Calculated properties

Q: What does r2SCAN give for BaPbSi2O6 (space group P21)?
A: The static dielectric constant is 10.

Q: What does r2SCANh give for Zn3BeS4 (space group I-42m)?
A: The static dielectric constant is 8.

Q: What does HSE06 give for monoclinic SrBiO$_3$ (space group P2$_1$/c)?
A: The static dielectric constant is 33.

Q: What does r2SCAN give for Li2ZnNb4O12 (space group P1)?
A: The static dielectric constant is 36.